## PbCdMn₂Br₈ (space group P2/m)
r²SCAN+U+rVV10 results
net spin moment: 0.0 Bohr magnetons per atom

## TiFeCo₂ (space group Fm3̄m)
r2SCAN results
net spin moment: 1.4 Bohr magnetons per atom

## ZnNiMnO4 (space group P4122)
r²SCAN+U results
net spin moment: 0.1 Bohr magnetons per atom
experiment: ZnNiMnO4 (spinel, Fd-3m): saturation moment per atom 0.124 μB

## TiNb₂Mn₃ (space group P4/mmm)
r2SCAN results
net spin moment: 0.1 Bohr magnetons per atom

## La₂CuSi (space group Amm2)
r2SCAN results
net spin moment: 0.2 Bohr magnetons per atom

## Na₆VI₈ (space group Fm3̄m)
r²SCAN+U+rVV10 results
net spin moment: 0.0 Bohr magnetons per atom

## Tl₂NbBr₆ (space group P2₁/c)
r²SCAN+rVV10 results
net spin moment: 0.1 Bohr magnetons per atom

## MgZrV2O6 (space group P1)
r²SCAN+U results
net spin moment: 0.0 Bohr magnetons per atom

## TiCo₈ (space group I4/mmm)
r2SCAN results
net spin moment: 1.4 Bohr magnetons per atom

## Sc₃FeRh₄ (space group P4/mmm)
r2SCAN results
net spin moment: 0.0 Bohr magnetons per atom

## Cr₄Al₁₃Ge₄ (space group F4̄3m)
r2SCAN results
net spin moment: 0.1 Bohr magnetons per atom

## HfFeSi (space group P6̄2m)
r2SCAN results
net spin moment: 0.0 Bohr magnetons per atom

## V₄Fe₄Ir₅ (space group I4/m)
r2SCAN results
net spin moment: 0.6 Bohr magnetons per atom

## ZnNiRhO₄ (space group Imma)
r²SCAN+U results
net spin moment: 0.1 Bohr magnetons per atom

## C₄H₆CuN₆Na₂O₄ (space group P2/c)
r²SCAN+rVV10 results
net spin moment: 0.0 Bohr magnetons per atom

## Y₂BiNpO₈ (space group Cmmm)
r2SCAN results
net spin moment: 0.0 Bohr magnetons per atom

## Ba2Pu3O8 (space group C2/m)
r2SCAN results
net spin moment: 0.9 Bohr magnetons per atom

## alpha-Sr2CrO4 (space group I4/mmm)
r²SCAN+U results
net spin moment: 0.0 Bohr magnetons per atom

## TiNi₃Zn₂ (space group P4/mmm)
r2SCAN results
net spin moment: 0.1 Bohr magnetons per atom

## Ca₄InN (space group Cmcm)
r²SCAN+rVV10 results
net spin moment: 0.0 Bohr magnetons per atom

## CuICl₂ (space group P1̄)
r²SCAN+rVV10 results
net spin moment: 0.0 Bohr magnetons per atom

## PaCu₂Sn (space group P6₃/mmc)
r2SCAN results
net spin moment: 0.0 Bohr magnetons per atom

## ScTiRh (space group P4/nmm)
r2SCAN results
net spin moment: 0.2 Bohr magnetons per atom

## RbUS₄ (space group C2/c)
r²SCAN+rVV10 results
net spin moment: 0.0 Bohr magnetons per atom

## ZrWCr (space group Imma)
r2SCAN results
net spin moment: 0.0 Bohr magnetons per atom

## TiCoIr₆ (space group P4/mmm)
r2SCAN results
net spin moment: 0.0 Bohr magnetons per atom

## LaMn₂GeC (space group Cmcm)
r2SCAN results
net spin moment: 0.0 Bohr magnetons per atom

## C₁₆H₁₂CoN₈ (space group P1̄)
r²SCAN+rVV10 results
net spin moment: 0.0 Bohr magnetons per atom

## Rb₃Ti₃Te₁₁ (space group P2₁/c)
r²SCAN+rVV10 results
net spin moment: 0.0 Bohr magnetons per atom

## VCr₃Mn₂ (space group Cm)
r2SCAN results
net spin moment: 0.0 Bohr magnetons per atom

## Y₃Co₃Al₄ (space group Pnma)
r2SCAN results
net spin moment: 0.0 Bohr magnetons per atom

## cerium diphosphide (space group Cc)
r2SCAN results
net spin moment: 0.3 Bohr magnetons per atom